Calculated properties

Q: What does transition-state theory on r2SCAN+rVV10 (no better than guessing on published processes) give for the initial uptake of tricarbonyl(trimethylenemethane)ruthenium after the inhibitor acetylacetone (enol) (100 Pa; a layer with a one-molecule gap in each cell wherever it stays) on clean (0001) surface of ruthenium in comparison with amorphous HfO₂ bearing 6.7 OH per square nanometer (p_precursor = 10 Pa) (remark: this method missed its lab check on sticking probabilities; first steps on ideal surfaces, not a film's selectivity; one patch of a glass that a learned potential made; the limits are for a further step that takes 1 s or no time; this approach missed its lab check on selectivity; uptake on HfO2 may be too high; uptake on Ru(0001) is rough)?
A: The lower limit of log_10[R_uptake(Ru(0001))/R_uptake(HfO₂)] at 150 °C is 21.5, the lower limit of log_10[R_uptake(Ru(0001))/R_uptake(HfO₂)] at 250 °C is 18.5, the lower limit of log_10[R_uptake(Ru(0001))/R_uptake(HfO₂)] at 350 °C is 16.3, the upper end of the range of log10(rate on Ru(0001) / rate on HfO₂) for uptake at 150 °C is 25.0, the upper end of the range of log10(rate on Ru(0001) / rate on HfO₂) for uptake at 250 °C is 21.0 and the upper end of the range of log10(rate on Ru(0001) / rate on HfO₂) for uptake at 350 °C is 18.3.

Task: estimate the r2SCAN + Landauer transport result for the asymmetrical tilt grain boundary Σ3 (55-7)/(-1-13), rotation axis [1-10], in fcc Cu (remark: this method missed its lab check).
Answer: AR 0.117 fΩ m², mean electron reflectance with the (55-7) grain as the incident side 10.9 %, mean electron reflectance with the (-1-13) grain as the incident side 12.4 % and Landauer conductance per unit area 0.9946 ×10¹⁵ S/m²

Task: estimate the optB88-vdW on rev-vdW-DF2 geometries result for an ordered monolayer of the phosphonic acid C12H27O3P (R-PO(OH)2 → RPO3H* + ½ H2, R = dodecyl) on bare Ir(111) (3.93 molecules per nm², 1 per cell) (remark: not checked against measurements; noisy by about 0.05 eV).
Answer: φ (uncoated substrate) 5.77 eV

Q: What does optB88-vdW//r2SCAN+rVV10 give for the reaction N-H* + HfCl4 → N-HfCl3* + HCl at a full inhibitor layer of 2,2,6,6-tetramethyl-3,5-heptanedione (enol) (bound by Hthd + NH2* → C11H19O2* + NH3; 1.7 per nm²) on a-Si₃N₄ with 4.3 NH₂/nm² and 4.3 NH/nm² (simulation cell cross-section 1.16 nm²) (remark: not checked against measurements; a higher saddle may lie on the way; its edge-sharing tetrahedra may be unusually reactive; one patch of a glass that a learned potential made; the slab has a lower form)?
A: The transition-state energy relative to the separated reactants is 2.27 eV, the transition-state energy relative to the adsorbed state is 2.83 eV and the ΔE_TS, inhibited minus uninhibited surface, each at its best site is 3.49 eV.

Task: estimate the LAK + defect scattering theory result for an osmium monovacancy (V_Os) in OsSi [Pm-3m] (remark: not checked against measurements; may not be converged with the cell's size; spin-orbit coupling would change it).
Answer: specific residual resistivity (dilute limit) 4.73 μΩ cm per at.%

Task: estimate the r2SCAN + harmonic transition-state theory result for oxygen interstitial migration in Ru [P6₃/mmc] (along the fastest direction [001], p(O₂) = 1 bar, assuming a dilute solution and no compound formation) (remark: this method missed its lab check on diffusivities; reaching this path from the most stable site may cost more).
Answer: log₁₀[Φ/(atoms m⁻¹ s⁻¹)] at 100 °C -14.0, log₁₀[Φ/(atoms m⁻¹ s⁻¹)] at 400 °C 0.1 and log₁₀[Φ/(atoms m⁻¹ s⁻¹)] at 800 °C 6.7

Q: What does r2SCAN+rVV10 give for the etch step (*CH2)2(*O)SiF + HF(g) → (*CH2)(*O)SiF2 + *CH3 (HF breaking the Si-C back bond; CH2 in place of two of the site's O neighbours) on SiO₂(101) (α-cristobalite) with a surface hydroxyl density of 4.9 nm⁻² in the form of single silanols (1.63 nm^2 surface supercell)?
A: The atomic charge of the reacting Si atom at the transition state from Bader analysis is 3.18 e, the atomic charge of the reacting C atom at the transition state from Bader analysis is -1.40 e, the atomic charge of the reacting F atom at the transition state from Bader analysis is -0.79 e and the atomic charge of the reacting H atom at the transition state from Bader analysis is 0.56 e.

Task: estimate the optB88-vdW//rev-vdW-DF2 result for *AlH₃ → *AlH₂ + *H on theta-CuAl₂(001) (Al-terminated) (remark: this method puts whole depositions too far uphill).
Answer: Δ_rE for separately adsorbed species 0.15 eV